Within DFT-PBEsol, orthorhombic yttrium orthoaluminate (No. 74) ((001)-plane biaxial strain: +1%) (remark: doubtful) is found to have a hole effective mass m_h* harmonically averaged over directions of 1.039 m_e.
ZrSnS2Se2 (P-3m1) was studied in vdW-DF-cx, where its hole effective mass m_h* harmonically averaged over directions equals 0.531 m_e.
SiC7 (P-43m) was studied in DFT (LDA), where its hole effective mass m_h* harmonically averaged over directions equals 0.419 m_e.
monoclinic In₂GaAlSe₆ (No. 8) was studied in DFT-PBEsol, where its hole effective mass m_h* harmonically averaged over directions equals 0.664 m_e.
Within DFT-r2SCAN, orthorhombic Ba₂SrTi₃O₉ (No. 65) (remark: doubtful) is found to have a hole effective mass m_h* harmonically averaged over directions of 1.181 m_e.
orthorhombic Ga₂AlPAs₂ (No. 44) ((001)-plane biaxial strain: -0.5%) was studied in RPBE, where its hole effective mass m_h* harmonically averaged over directions equals 0.161 m_e, its strain energy equals 0.415 meV atom⁻¹ and its avg. in-plane stress (+ = tension) equals -0.558 GPa.
trigonal Sc₂Ge₂Te₅ (No. 164) was studied in GLLB-SC, where its hole effective mass m_h* harmonically averaged over directions equals 0.467 m_e.
Within mBJ, monoclinic GeSiS₂Se₂ (No. 5) (uniaxial strain ∥ [001]: -0.5%) (remark: doubtful) is found to have a hole effective mass m_h* harmonically averaged over directions of 0.826 m_e.
Within r2SCAN+rVV10, Mg2HgZnS4 (Cm) is found to have a hole effective mass m_h* harmonically averaged over directions of 0.794 m_e.
hexagonal SiSbAsO₇ (No. 173) (+2.4% (112̄0) biaxial strain, out-of-plane dimension fixed) was studied in DFT-PBE, where its hole effective mass m_h* harmonically averaged over directions equals 3.224 m_e, its strain energy equals 7.402 meV atom⁻¹ and its avg. in-plane stress (+ = tension) equals 3.680 GPa.
CuAu-ordered Ga2AsP (P-4m2) (-4.5% biaxial strain in the (001) plane, other dimensions held) was studied in r2SCAN+D3(BJ), where its hole effective mass m_h* harmonically averaged over directions equals 0.202 m_e, its strain energy equals 58.92 meV atom⁻¹ and its avg. in-plane stress (+ = tension) equals -10.83 GPa.
trigonal GaBPSb (No. 156) was studied in DFT-PBEsol, where its hole effective mass m_h* harmonically averaged over directions equals 0.241 m_e.
Within DFT-PBEsol, CsRbGe2Cl6 (Pm) (+0.8% uniaxial strain along [100]) (remark: doubtful) is found to have a hole effective mass m_h* harmonically averaged over directions of 2.215 m_e.
rhombohedral Li₂TaNbO₆ (No. 148) was studied in DFT-PBE, where its hole effective mass m_h* harmonically averaged over directions equals 1.852 m_e.
Within DFT-PBEsol, rhombohedral InGaAl₂P₄ (No. 160) (uniaxial strain ∥ [0001]: +0.75%) is found to have a hole effective mass m_h* harmonically averaged over directions of 0.343 m_e, a strain energy of 0.501 meV atom⁻¹ and a stress along the uniaxial loading direction (positive for tension) of 1.042 GPa.
trigonal Sc₂InN₃ (No. 164) was studied in WC, where its hole effective mass m_h* harmonically averaged over directions equals 0.406 m_e.